First-principles data

amorphous SiO2 with 4.1 OH per nm², reaction O-H* + EtI → O-C2H5* + HI (EtI = iodoethane), 1.45 nm² cell by r²SCAN+rVV10 (remark: one patch of a glass that a learned potential made; the slab has a lower form) -> H-I distance at the transition state (a bond that the reaction forms) 2.37 Å, C-O distance at the transition state (a bond that the reaction forms) 2.37 Å, O-H distance at the transition state (a bond that the reaction breaks) 0.99 Å, C-I distance at the transition state (a bond that the reaction breaks) 3.26 Å, lower bound on the transition state's imaginary frequency 308 cm-1, zero-point correction to the transition-state energy (relative to the separated reactants) -0.06 eV